{"compound": "interstitial H near the interface of amorphous SiO2 on monolayer MoS2", "system": "0.4 Å into the monolayer MoS2 from interface 2, bonded to 1 O at charge +1, bonded to 1 S at charge -1", "method": "HSE06+D3(BJ)", "remark": "one site in one model; a metastable level; this method missed its lab check", "(0/-1) charge transition level above the a-SiO2 VBM [eV]": 4.66, "E_CBM(a-SiO2) − ε(0/-1) [eV]": 2.81}
{"compound": "interstitial H near the interface of SiO2 on relaxed Si0.5Ge0.5(001)", "system": "Si0.5Ge0.5, 0.3 Å from interface 1, bonding to Si: 2 at charge +1, 1 at charge -1", "method": "HSE", "remark": "one site in one model; a metastable level; this method missed its lab check", "(0/-1) charge transition level above the a-SiO2 VBM [eV]": 4.64, "E_CBM(a-SiO2) − ε(0/-1) [eV]": 2.84}